First-principles data

| compound | symmetry | case | theory | remark | result |
|---|---|---|---|---|---|
| Ni2Si | Pnma | B trapped at a vacancy of Si, B next to 9 Ni, including the vacancy's formation, B taken from α-rhombohedral B, removed Si referred to the pure element | r2SCAN+rVV10 on rescaled r2SCAN geometries | not checked against measurements | energy of solution ΔE_sol (ZPE not included) 1.29 eV |
| VN | P-6m2 | interstitial Os | PBEsol on r2SCAN geometries | not checked against measurements; it pushes an atom of V off its site | Os defect formation energy (reference: elemental bulk Os) 13.11 eV |
| RhSi | Pnma | Ge on Rh's site | PBEsol on r2SCAN geometries | not checked against measurements | heat of solution of germanium (references: bulk Ge and bulk Rh) 3.04 eV |
| GeSe2 glass | - | one CO2 molecule, at one cell's lowest site, centred 3.14 Å from the nearest atom of the undisturbed glass, closest contact C to Se 3.28 Å | r2SCAN on r2SCAN+rVV10 geometries | not checked against measurements; a learned potential made the glass | E_sol (vs. free gas, < 0 if bound) -0.13 eV |
| nickel monosilicide | Pnma, orthorhombic | Cr substitutional on Si | r2SCAN | not checked against measurements | heat of solution of chromium (references: bulk Cr and bulk Si) 1.67 eV |
| nickel disilicide | Fm-3m, cubic | Zn substitutional on Si, rich limits set by the pure elements or spontaneous vacancies, ignoring other compounds | r2SCAN | not checked against measurements | dissolution energy of Zn from bulk Zn (Ni-rich) -0.78 eV; dissolution energy of Zn from bulk Zn (Si-rich) -0.61 eV |
| an extra Pt atom in amorphous Ru72B28 | - | relaxed from the largest voids, mean over sites | r2SCAN | not checked against measurements; a learned potential made the glass | formation energy in the Pt-rich limit (bulk Pt reference) 0.80 eV |
| rhodium aluminide | Pm-3m, cubic | Y substitutional on Rh | r2SCAN | not checked against measurements; may not be converged with the cell's size | heat of solution of yttrium (references: bulk Y and bulk Rh) 4.16 eV |
| interstitial Mo in amorphous Ta3N5 | - | charge +3, Fermi level at mid-gap, mean over cells' lowest sites | DD-PBE0 on r2SCAN geometries | not checked against measurements; a learned potential made the glass; an electronic state is unsure | solution energy relative to a free Mo atom -7.75 eV |
| osmium | P6_3/mmc, hexagonal | Cd substitutional | RPBE on r2SCAN geometries | not checked against measurements | Cd defect formation energy (reference: elemental bulk Cd) 2.68 eV |
| titanium silicocarbide | P6_3/mmc, hexagonal | Au substitutional on Si | optB86b-vdW on r2SCAN geometries | not checked against measurements | heat of solution of gold (references: bulk Au and bulk Si) 0.85 eV |
| an extra Al atom in amorphous GeSe2 | - | charge +1, Fermi level at mid-gap, mean over cells' lowest sites | PBEsol on r2SCAN geometries | not checked against measurements; a learned potential made the glass; the guest binds to a flaw of the glass in some cells | formation energy in the Al-rich limit (bulk Al reference) -1.64 eV; solution energy relative to a free Al atom -5.45 eV |
| molybdenum mononitride | Pnma, orthorhombic | Mg substitutional on Mo, rich limits set by the pure elements or spontaneous vacancies, ignoring other compounds | r2SCAN | not checked against measurements; the perfect host can distort, which makes this less sure | dissolution energy of Mg from bulk Mg (Mo-rich) -0.76 eV; dissolution energy of Mg from bulk Mg (N-rich) -1.79 eV |
| Al3Ru2 | I4/mmm, tetragonal | Cr substitutional on Ru, rich limits set by the pure elements or spontaneous vacancies, ignoring other compounds | PBEsol on r2SCAN geometries | not checked against measurements | dissolution energy of Cr from bulk Cr (Ru-rich) 1.57 eV; dissolution energy of Cr from bulk Cr (Al-rich) -0.11 eV |
| interstitial Ni in a-SiOₓ with stoichiometry parameter x = 1.75 | - | charge +1, Fermi level at mid-gap, mean over cells' lowest sites | r2SCAN+rVV10 on r2SCAN geometries | not checked against measurements; the glass is a bond-switching model | formation energy in the Ni-rich limit (bulk Ni reference) 2.97 eV; solution energy relative to a free Ni atom -1.88 eV |
| Mo3Al | Pm-3n | Re on Al's site | RPBE on r2SCAN geometries | not checked against measurements | heat of solution of rhenium (references: bulk Re and bulk Al) 1.48 eV |
| Mo2C | Pbcn | Be on Mo's site | PBEsol on r2SCAN geometries | not checked against measurements | heat of solution of beryllium (references: bulk Be and bulk Mo) 1.37 eV |
| interstitial Ir in amorphous La2Si2O7 | - | charge +2, Fermi level at mid-gap, mean over cells' lowest sites | r2SCAN | not checked against measurements; a learned potential made the glass | formation energy in the Ir-rich limit (bulk Ir reference) 3.51 eV; solution energy relative to a free Ir atom -3.59 eV |
| interstitial B in amorphous Ru70Ta30 | - | relaxed from the largest voids, mean over sites | PBEsol on r2SCAN geometries | not checked against measurements; a learned potential made the glass | formation energy in the B-rich limit (bulk B reference) -1.03 eV; E_sol at the TS of the minimum-barrier hop (vs. bulk B) 0.10 eV |
| Ti | P63/mmc | interstitial S, most stable site, S next to 6 Ti, S taken from S2 gas | RPBE on rescaled r2SCAN geometries | not checked against measurements | energy of solution ΔE_sol (ZPE not included) -2.10 eV; ZPE-corrected solution energy (ZPE from r2SCAN) -2.05 eV |
| purple gold | Fm-3m, cubic | Ge substitutional on Au | optB86b-vdW on r2SCAN geometries | not checked against measurements | heat of solution of germanium (references: bulk Ge and bulk Au) 1.45 eV |
| interstitial Be in amorphous Ti37Al27C36 | - | relaxed from the largest voids, mean over sites | PBEsol on r2SCAN geometries | not checked against measurements; a learned potential made the glass; the glass settled further at some sites | formation energy in the Be-rich limit (bulk Be reference) -0.02 eV |
| AlOs | Pm-3m, cubic | Ru substitutional on Al, rich limits set by the pure elements or spontaneous vacancies, ignoring other compounds | optB86b-vdW on r2SCAN geometries | not checked against measurements | dissolution energy of Ru from bulk Ru (Os-rich) 1.28 eV; dissolution energy of Ru from bulk Ru (Al-rich) 2.02 eV |
| extra Au atom in organosilicate glass (SiCOH) with one methyl group to each Si | - | charge +2, Fermi level at mid-gap, mean over cells' lowest sites | DD-PBE0 on r2SCAN geometries | not checked against measurements; the glass is a bond-switching model | solution energy relative to a free Au atom 3.43 eV |